formula  case  theory  remark  result
the gas-phase dissociative ionization e⁻ + AlH3(OMe2) → AlH3⁺ + Me2O + 2 e⁻  -  ωB97M-V//ωB97X-D3(BJ)  not checked against measurements  0 K thermochemical threshold energy 11.34 eV
Ge(001)-(2×1)-Cl surface  reaction SiH4(g) + Cl* → H* + SiH3Cl(g) (exchange with a surface group; the two bonds swap partners) at a surface Sn atom next to Ge, periodic surface cell, 2.56 nm²  rev-vdW-DF2//r2SCAN+rVV10  not checked against measurements  activation energy from the adsorbed state 1.18 eV; transition-state energy relative to the separated reactants 1.03 eV; activation energy of the reverse reaction starting from the adsorbed products 1.10 eV; ΔE‡_overall, largest rise from any state to a subsequent one, desorption step included 1.18 eV